First-principles data

compound & space group & system & theory & remark & surface energy [J/m2] & experiment \\
\hline
Pd4Ni2Si3 & Amm2 & (0 1 0) surface plane, 15.9 Å slab & MACE-MPA-0 (machine-learned potential) & - & 1.69 & - \\
OsRuB4 & Pmm2 & (110) surface, 7.3 Å film & DFT-PBE & doubtful: it includes the strain energy of another functional's geometry & 2.05 & - \\
alpha-elemental magnesium & - & (10-10) surface plane, 22.0 Å slab & LDA (VWN) & doubtful: it includes the strain energy of another functional's geometry & 0.69 & Mg (P63/mmc): mean surface energy = 0.79 J/m² \\
ordered In0.5Ga0.5N & Cm & (0 1 0) surface plane, 6.7 Å slab & r2SCAN+D3(BJ) & doubtful: it includes the strain energy of another functional's geometry & 1.77 & - \\
elemental manganese & Fm-3m & (0 0 1) surface plane, 13.8 Å slab & DFT-PBE & doubtful: it includes the strain energy of another functional's geometry & 3.28 & - \\
ordered ZnS0.5Se0.5 & R3m & (11-20) surface plane, 3.9 Å slab & DFT-PBEsol & - & 0.37 & - \\
Mg4ZnO5 & C2/m & (100) surface, 17.2 Å film & r2SCAN+rVV10 & doubtful: it includes the strain energy of another functional's geometry & 3.46 & - \\
W2MoSi6 & Immm & (001) surface, 4.8 Å film & DFT-PBE & - & 2.64 & - \\
ordered Mg0.2Zn0.8O & I4/mmm & (1 1 0) surface plane, 8.5 Å slab & r2SCAN+D3(BJ)-ATM & doubtful: it includes the strain energy of another functional's geometry & 1.07 & - \\
wurtzite BP & P63mc & (10-10) surface, 11.0 Å film & PET-OMAD-S (machine-learned potential) & - & 1.75 & - \\
ordered CdS0.75Te0.25 & R-3m & (11-20) surface plane, 9.7 Å slab & AM05 & doubtful: it includes the strain energy of another functional's geometry & 0.59 & - \\
Mg4PdZn & C2/m & (1 0 0) surface plane, 5.1 Å slab & PET-OMat-S (machine-learned potential) & - & 0.64 & - \\
L21 Ru2FeSn & - & (1 1 0) surface plane, 6.5 Å slab & DFT-PBE & doubtful: it includes the strain energy of another functional's geometry & 1.83 & - \\
Bi2Sb2SeTe5 & Cm & (0 1 0) surface plane, 6.4 Å slab & DFT-PBE & doubtful: it includes the strain energy of another functional's geometry & 0.36 & - \\
NiAs-type titanium monosulphide & - & (10-10) surface plane, 8.5 Å slab & DFT-PBE & - & 1.07 & - \\
C54-titanium disilicide & - & (1 0 0) surface plane, 3.6 Å slab & DFT-PBEsol & - & 2.20 & - \\
CdHgZnS3 & Imm2 & (0 1 0) surface plane, 4.0 Å slab & DFT (LDA) & - & 0.41 & - \\
HfNb2Zr3C3N3 & P31m & (10-10) surface plane, 14.3 Å slab & PET-OMAD-S (machine-learned potential) & - & 2.99 & - \\
FeTi2S2Se2 & C2/m & (0 0 1) surface plane, 10.5 Å slab & DFT-PBE & doubtful: it includes the strain energy of another functional's geometry & 1.15 & - \\
C40 NbSi2 & P6222 & (0001) surface, 4.4 Å film & PET-OMAD-S (machine-learned potential) & doubtful & 2.11 & - \\
NbMoN2 & P-6m2 & (11-20) surface plane, 8.7 Å slab & DFT-PBEsol & - & 2.46 & - \\
Hg6SeTe5 & Cm & (0 1 0) surface plane, 6.8 Å slab & DFT-PBEsol & - & 0.21 & - \\
PtAu & R-3m & (10-10) surface, 5.7 Å film & DFT (r2SCAN) & doubtful: it includes the strain energy of another functional's geometry & 1.44 & - \\
NbAlN2 & P-3m1 & (11-20) surface plane, 5.8 Å slab & DFT (LDA) & - & 2.77 & - \\